Simulation summary

Q: What does DFT (PBEsol) give for TaNO [C2/m] (-1% uniaxial strain along [010]) (remark: doubtful)?
A: The electron effective mass is 0.78 m_e.